Calculated properties

With RPBE//rev-vdW-DF2, we obtain for Ru(10-11): cyclo[C(CHCH)CHCHCHCH]* → cyclo[C(CHC)CHCHCHCH]* + H* an activation barrier from the adsorbed reactant of 0.44 eV.
Calculations on H scission step BHOC(CH₃)(CHC(CH₃)(O))* → BOC(CH₃)(CHC(CH₃)(O))* + H* on the (321) facet of Mo with RPBE//rev-vdW-DF2 yield an activation barrier from the adsorbed reactant of 0.21 eV.